Calculated properties

Task: estimate the r2SCAN+rVV10 result for a film of TiW(110) (Fd3̄m) [bcc (110)] on BP(110) (F4̄3m).
Answer: shortest distance across the interface 2.25 Å and dipole-induced potential shift at the interface -0.45 eV

Q: What does r2SCAN+rVV10 with dielectric-dependent hybrid r2SCAN band edges give for the ZnSnAs₂(110) (I4̄2d)/GaAs(110) (F4̄3m) heterojunction (remark: not checked against measurements)?
A: The valence band offset Ev(film) − Ev(substrate) is 0.15 eV and the conduction band offset Ec(film) − Ec(substrate) is -0.58 eV.